First-principles data

According to LDA, Zr<sub>2</sub>Nb<sub>3</sub>TaGe<sub>4</sub> (space group Pm, monoclinic) (remark: doubtful: it includes the strain energy of another functional's geometry) has an energy of mixing from Zr5TaGe4 and Nb5TaGe4 in the P4/m structure of -9.351 meV/atom.